DFT results

Within DFT (PBEsol), O solute at the (11-24)[1-100] symmetrical tilt grain boundary in hcp Ru (1 solute atom per 0.65 nm²) (remark: only its sign in r2SCAN was checked against measurements) is found to have an effect of solute on work of separation, per solute atom, Rice-Wang (positive = cohesion-enhancing, negative = embrittling), ground-state solute site on either fracture surface of -2.29 eV.

Within harmonic transition-state theory on optB88-vdW//rev-vdW-DF2, H2* → 2 H* on Cu(111) (remark: the same calculation in rev-vdW-DF2 missed its lab check on barriers) is found to have a decadic logarithm of the forward rate coefficient in s⁻¹ at 200 °C of 3.5, a decadic logarithm of the forward rate coefficient in s⁻¹ at 300 °C of 4.6, a decadic logarithm of the forward rate coefficient in s⁻¹ at 400 °C of 5.3, a log10(k_rev/s⁻¹) at 300 °C, per site at unit coverages of 6.0 and a log10 of the reactive sticking probability at 300 °C of -6.5.

gaseous Ga(NCO)2 (name: bis(isocyanato)gallium) was studied in ωB97M-V//ωB97X-D3(BJ), where its proportion of Ga 4s character in the extra electron's orbital in the optimised anion structure equals 48 %, its proportion of Ga 4p character in the extra electron's orbital in the optimised anion structure equals 17 %, its proportion of N 2p character in the extra electron's orbital in the optimised anion structure equals 16 %, its proportion of O 2p character in the extra electron's orbital in the optimised anion structure equals 8 % and its RMS orbital radius of the additional electron in the relaxed negative ion equals 2.1 Å.

Within HSE06 + transition-state theory with r²SCAN prefactors, O-vacancy defect in a-In-Ga-Zn-O of metal composition In:Ga:Zn = 2:1:1 (atomic) (sample #5, 171 atoms) (remark: a learned potential made the glass; not checked against measurements) is found to have a trap-limited defect diffusivity at 100 °C as log10(D in cm²/s), EF at the CBM, trapping in charge state 0 of -23.0, a trap-limited defect diffusivity at 200 °C as log10(D in cm²/s), EF at the CBM, trapping in charge state 0 of -18.3, a trap-limited defect diffusivity at 300 °C as log10(D in cm²/s), EF at the CBM, trapping in charge state 0 of -15.3 and a trap-limited defect diffusivity at 400 °C as log10(D in cm²/s), EF at the CBM, trapping in charge state 0 of -13.2.

Within PBEsol at r²SCAN's lattice, F replacing N adjacent to the Ga vacancy (F_{N}–V_{Ga}) in α-gallium(III) nitride (charge 0, C1 but nearly Cs symmetry, atom: the defect's F, with 3 Ga as neighbours) is found to have a highest local vibrational mode (LVM) frequency with only this atom allowed to move of 290 1/cm.

Within dielectric-dependent range-separated hybrid r²SCAN, an adatom of Cl on free-standing monolayer MoSi2N4 (remark: such values missed their lab check) is found to have a (0/+) defect level above the top of the valence band of 0.15 eV, a donor ionization energy (0/+) of 2.70 eV, a defect level ε(+1/0) with respect to the vacuum level of -5.88 eV, an acceptor ionization energy (-/0) of 1.09 eV, a (-/0) defect level below the bottom of the conduction band of 1.76 eV and a defect level ε(0/-1) with respect to the vacuum level of -4.94 eV.

Within CCSD(T)//ωB97X-D3(BJ), the gas-phase dissociative ionization e⁻ + SiH2(NCO) → SiH(NCO) + H⁺ + 2 e⁻ (remark: not checked against measurements) is found to have an Eth (thermochemical, 0 K) of 16.11 eV.

Within HSE06-D3(BJ)//r²SCAN+rVV10, the reaction Ru(tmm)(CO)3 → Ru(tmm)(CO)2* + CO (Ru(tmm)(CO)3 = tricarbonyl(trimethylenemethane)ruthenium) at a full inhibitor layer of 3-hexyne (bound by hexyne + H* → C6H11*; 2.7 per nm²), less one molecule per cell, on amorphous MoO3 with 4.1 OH/nm² (model of the native oxide on Mo) (in-plane cell area 1.46 nm²) (remark: not checked against measurements; an unconfirmed saddle; one patch of a glass that a learned potential made) is found to have a transition-state level, with the zero of energy at the separated reactants of 1.25 eV, an energy barrier with respect to the adsorbed state of 2.06 eV and a transition-state energy difference between the inhibited and uninhibited surfaces (inhibited − uninhibited, each at its best site) of -0.07 eV.

Within rev-vdW-DF2//r²SCAN+rVV10, the ligand transfer F* + SiCl3(CH3) → Cl* + SiFCl2(CH3), which hands Cl to a top Al atom (originally bonded to 2 O and 2 F) on amorphous Al2O3 with 7.2 F/nm² (1.11 nm² slab cell) (remark: not checked against measurements; one patch of a glass that a learned potential made; the surface is metastable, as it has a lower form) is found to have a reactant adsorption energy before reaction (negative means binding) of -0.60 eV, a reaction energy at infinite separation of both reactants and products of -0.22 eV, an E(adsorbed products) − E(separated reactants) of -0.62 eV and a product desorption energy of 0.40 eV.

Within PBEsol ΔSCF on r²SCAN+rVV10 geometries, a surface O atom (bonded to Ir, and to C of the adsorbate; 0.9 Å above the adsorbate-free surface's top heavy atom) beside reacted HCHO (split into CHO (on Ir and O) and H (on Ir)) on (111) surface of iridium with 25% of its fcc hollows occupied by oxygen in a 2×2 superstructure (adsorption density 0.98 nm⁻²) (remark: other products may be lower) is found to have an O 1s core-level binding energy relative to EF (calibrated against one experimental peak) of 531.50 eV.

Within optB88-vdW//rev-vdW-DF2, the reaction Ti(N(CH3)2)Cl2* → TiCl2* + N(CH3)2* on Al-terminated Al3Ti(110) (remark: this method puts whole depositions too far uphill) is found to have a ΔrE for separately adsorbed species of 0.19 eV.

Within ωB97M-V//ωB97X-D3(BJ), the reaction ZrH2F2(g) + e⁻ → ZrH2F⁺(g) + F⁻(g) + e⁻ (remark: not checked against measurements) is found to have an Eth (thermochemical, 0 K) of 11.08 eV.